{"compound": "near-interface N_O plus H in an a-Al₂O₃/a-InGaZn₄O₇ stack", "system": "at a depth of 6.4 Å in amorphous InGaZn₄O₇ from interface 1", "method": "r2SCAN", "remark": "one site in one model; the glass itself may hold the carrier; includes a wider rearrangement of the stack; its depth differs with its charge; the same calculation in HSE06 missed its lab check", "E(+4/+3) − EV, with EV of amorphous InGaZn₄O₇ [eV]": 0.11, "E(+3/0) − EV, with EV of amorphous InGaZn₄O₇ [eV]": 0.38}